α-In$_{2}$Se$_{3}$-type monolayer of AlInSe$_{3}$ (Se-Al-Se-In-Se from the bottom), relaxed from a polar start, fourfold metal below and sixfold above / r2SCAN+rVV10 (remark: not checked against measurements; another form is lower than the polar one) / vertical centre-to-centre distance between the highest and lowest atoms: 6.44 Å / height of the middle anion above the metals' mean: 0.275 Å / P_2D (out of plane, positive upward): -13.85 pC/m / voltage of the top-side vacuum with respect to the bottom-side vacuum: -1.564 V